First-principles data

[PBEsol] cubic CoFe₇ in Fm-3m (remark: doubtful): energy of formation = 0.06 eV per atom